DFT results

barium fluorozirconate (Cmme, No. 67) was studied in PET-MAD-S 1.6 (machine-learned potential), where its formation enthalpy equals -4.19 eV per atom.
MgGePAs (I2₁2₁2₁, No. 24) was studied in PBEsol, where its formation enthalpy equals -0.26 eV per atom.
An isolated sheet of InYSe₃ (R3m, No. 160) (1L) was studied in rev-vdW-DF2 (remark: doubtful: it includes the strain energy of another functional's geometry), where its formation enthalpy equals -1.12 eV per atom.
Ga₄NiCa (Pmma, No. 51) was studied in HSE06 (remark: doubtful: it includes the strain energy of another functional's geometry), where its formation enthalpy equals -0.42 eV per atom.